With RPBE, we obtain for a fully strained (unrelaxed in-plane) epitaxial Ru layer on Au(100) (remark: the same calculation in r2SCAN+rVV10 missed its lab check on wetting) a ΔEf (ML 1) per atom vs. unstrained bulk metal, negative for wetting of 1.95 eV, a film growth energy per atom for monolayer 2, referenced to the relaxed bulk metal of -0.31 eV, a film growth energy per atom for monolayer 3, referenced to the relaxed bulk metal of 0.89 eV, a surface energy change Δγ at 1 ML, with the film metal referenced to its bulk of 3.55 J/m², an Eb per atom at 1 ML vs. free atoms (positive = bound) of 4.02 eV and an overlayer-to-subsurface energy difference per atom, E_sub − E_surf, for the first ML capped by one substrate layer of -0.83 eV.

Calculations on pseudomorphic Os on V(110) with rev-vdW-DF2 (remark: the same calculation in r2SCAN+rVV10 missed its lab check on wetting) yield a ΔEf (ML 1) per atom vs. unstrained bulk metal, negative for wetting of -0.11 eV, a film growth energy per atom for monolayer 2, referenced to the relaxed bulk metal of 0.82 eV, a film growth energy per atom for monolayer 3, referenced to the relaxed bulk metal of 0.48 eV, a surface energy change Δγ at 1 ML, with the film metal referenced to its bulk of -0.29 J/m², an Eb per atom at 1 ML vs. free atoms (positive = bound) of 8.83 eV and an overlayer-to-subsurface energy difference per atom, E_sub − E_surf, for the first ML capped by one substrate layer of 0.06 eV.

Calculations on a fully strained (unrelaxed in-plane) epitaxial Hf layer on Mg(0001) with r²SCAN+rVV10 (remark: this method missed its lab check on wetting) yield a ΔEf (ML 1) per atom vs. unstrained bulk metal, negative for wetting of 1.08 eV, a film growth energy per atom for monolayer 2, referenced to the relaxed bulk metal of -0.28 eV, a film growth energy per atom for monolayer 3, referenced to the relaxed bulk metal of 0.13 eV, a surface energy change Δγ at 1 ML, with the film metal referenced to its bulk of 1.98 J/m², an Eb per atom at 1 ML vs. free atoms (positive = bound) of 5.61 eV and an overlayer-to-subsurface energy difference per atom, E_sub − E_surf, for the first ML capped by one substrate layer of -0.58 eV.

Calculations on pseudomorphic Rh on Fe(100) with DFT-PBEsol (remark: the same calculation in r2SCAN+rVV10 missed its lab check on wetting) yield a ΔEf (ML 1) per atom vs. unstrained bulk metal, negative for wetting of -0.29 eV, a film growth energy per atom for monolayer 2, referenced to the relaxed bulk metal of 0.35 eV, a film growth energy per atom for monolayer 3, referenced to the relaxed bulk metal of -0.03 eV, a surface energy change Δγ at 1 ML, with the film metal referenced to its bulk of -0.59 J/m², an Eb per atom at 1 ML vs. free atoms (positive = bound) of 6.96 eV and an overlayer-to-subsurface energy difference per atom, E_sub − E_surf, for the first ML capped by one substrate layer of 0.32 eV.

With RPBE, we obtain for a fully strained (unrelaxed in-plane) epitaxial W layer on Pt(110) (remark: the same calculation in r2SCAN+rVV10 missed its lab check on wetting; the program warned about an electronic state) a ΔEf (ML 1) per atom vs. unstrained bulk metal, negative for wetting of 0.48 eV, a film growth energy per atom for monolayer 2, referenced to the relaxed bulk metal of 0.54 eV, a film growth energy per atom for monolayer 3, referenced to the relaxed bulk metal of 0.28 eV, a surface energy change Δγ at 1 ML, with the film metal referenced to its bulk of 0.68 J/m², an Eb per atom at 1 ML vs. free atoms (positive = bound) of 7.18 eV and an overlayer-to-subsurface energy difference per atom, E_sub − E_surf, for the first ML capped by one substrate layer of -1.19 eV.

Calculations on a fully strained (unrelaxed in-plane) epitaxial Os layer on W(100) with rev-vdW-DF2 (remark: the same calculation in r2SCAN+rVV10 missed its lab check on wetting) yield a ΔEf (ML 1) per atom vs. unstrained bulk metal, negative for wetting of -0.44 eV, a film growth energy per atom for monolayer 2, referenced to the relaxed bulk metal of 1.19 eV, a film growth energy per atom for monolayer 3, referenced to the relaxed bulk metal of 0.76 eV, a surface energy change Δγ at 1 ML, with the film metal referenced to its bulk of -0.70 J/m², an Eb per atom at 1 ML vs. free atoms (positive = bound) of 9.15 eV and an overlayer-to-subsurface energy difference per atom, E_sub − E_surf, for the first ML capped by one substrate layer of 0.87 eV.

Calculations on pseudomorphic Co on V(100) with rev-vdW-DF2 (remark: the same calculation in r2SCAN+rVV10 missed its lab check on wetting) yield a ΔEf (ML 1) per atom vs. unstrained bulk metal, negative for wetting of -0.35 eV, a film growth energy per atom for monolayer 2, referenced to the relaxed bulk metal of 0.30 eV, a film growth energy per atom for monolayer 3, referenced to the relaxed bulk metal of 0.05 eV, a surface energy change Δγ at 1 ML, with the film metal referenced to its bulk of -0.64 J/m², an Eb per atom at 1 ML vs. free atoms (positive = bound) of 5.52 eV and an overlayer-to-subsurface energy difference per atom, E_sub − E_surf, for the first ML capped by one substrate layer of 0.34 eV.

With r²SCAN+rVV10, we obtain for a fully strained (unrelaxed in-plane) epitaxial Os layer on Ag(100) (remark: this method missed its lab check on wetting) a ΔEf (ML 1) per atom vs. unstrained bulk metal, negative for wetting of 3.05 eV, a film growth energy per atom for monolayer 2, referenced to the relaxed bulk metal of -0.63 eV, a film growth energy per atom for monolayer 3, referenced to the relaxed bulk metal of 1.06 eV, a surface energy change Δγ at 1 ML, with the film metal referenced to its bulk of 5.88 J/m², an Eb per atom at 1 ML vs. free atoms (positive = bound) of 5.51 eV and an overlayer-to-subsurface energy difference per atom, E_sub − E_surf, for the first ML capped by one substrate layer of -0.71 eV.

Calculations on a fully strained (unrelaxed in-plane) epitaxial Ag layer on Pt(111) with r²SCAN+rVV10 (remark: this method missed its lab check on wetting; the slab's magnetism may be an artefact) yield a ΔEf (ML 1) per atom vs. unstrained bulk metal, negative for wetting of -0.33 eV, a film growth energy per atom for monolayer 2, referenced to the relaxed bulk metal of -0.03 eV, a film growth energy per atom for monolayer 3, referenced to the relaxed bulk metal of 0.04 eV, a surface energy change Δγ at 1 ML, with the film metal referenced to its bulk of -0.79 J/m², an Eb per atom at 1 ML vs. free atoms (positive = bound) of 3.50 eV and an overlayer-to-subsurface energy difference per atom, E_sub − E_surf, for the first ML capped by one substrate layer of 0.07 eV.

With rev-vdW-DF2, we obtain for a fully strained (unrelaxed in-plane) epitaxial Ti layer on Ag(100) (remark: the same calculation in r2SCAN+rVV10 missed its lab check on wetting) a ΔEf (ML 1) per atom vs. unstrained bulk metal, negative for wetting of 0.85 eV, a film growth energy per atom for monolayer 2, referenced to the relaxed bulk metal of -0.62 eV, a film growth energy per atom for monolayer 3, referenced to the relaxed bulk metal of 0.15 eV, a surface energy change Δγ at 1 ML, with the film metal referenced to its bulk of 1.60 J/m², an Eb per atom at 1 ML vs. free atoms (positive = bound) of 4.54 eV and an overlayer-to-subsurface energy difference per atom, E_sub − E_surf, for the first ML capped by one substrate layer of -0.73 eV.

With DFT-PBEsol, we obtain for a fully strained (unrelaxed in-plane) epitaxial Fe layer on Nb(110) (remark: the same calculation in r2SCAN+rVV10 missed its lab check on wetting) a ΔEf (ML 1) per atom vs. unstrained bulk metal, negative for wetting of 0.38 eV, a film growth energy per atom for monolayer 2, referenced to the relaxed bulk metal of 0.24 eV, a film growth energy per atom for monolayer 3, referenced to the relaxed bulk metal of 0.46 eV, a surface energy change Δγ at 1 ML, with the film metal referenced to its bulk of 0.79 J/m², an Eb per atom at 1 ML vs. free atoms (positive = bound) of 5.28 eV and an overlayer-to-subsurface energy difference per atom, E_sub − E_surf, for the first ML capped by one substrate layer of -0.07 eV.

With rev-vdW-DF2, we obtain for a fully strained (unrelaxed in-plane) epitaxial Re layer on Ta(100) (remark: the same calculation in r2SCAN+rVV10 missed its lab check on wetting) a ΔEf (ML 1) per atom vs. unstrained bulk metal, negative for wetting of 0.18 eV, a film growth energy per atom for monolayer 2, referenced to the relaxed bulk metal of 0.38 eV, a film growth energy per atom for monolayer 3, referenced to the relaxed bulk metal of 0.15 eV, a surface energy change Δγ at 1 ML, with the film metal referenced to its bulk of 0.27 J/m², an Eb per atom at 1 ML vs. free atoms (positive = bound) of 7.90 eV and an overlayer-to-subsurface energy difference per atom, E_sub − E_surf, for the first ML capped by one substrate layer of -0.64 eV.